Calculated properties

| Crystal | Symmetry | Case | Theory | Result |
|---|---|---|---|---|
| GaSn2Sb | I-42d, no. 122 | - | MACE-MPA-0 (machine-learned potential) | GH 11.39 GPa; Young's modulus (Voigt–Reuss–Hill average) 31.41 GPa; C11 52.37 GPa; C12 37.80 GPa; C13 37.64 GPa; C33 57.15 GPa |
| ScTiIr | P31m | - | PBEsol | DOS within ~0.4 eV of EF 1.066 states/eV per atom |
| 6H-ZnS | P6_3mc, no. 186 | Mn_Zn defect (site 3 of 3), 1/18 substitution | PBEsol | cell spin magnetic moment 5 μ_B; highest spin moment of any atom 4.088 μ_B |
| Mo2IrRh | Pmm2, no. 25 | neutral v_Mo defect (site 2 of 2), periodic cell with 32 atoms | r2SCAN+SOC | DOS within ~0.4 eV of EF 0.815 states/eV per atom |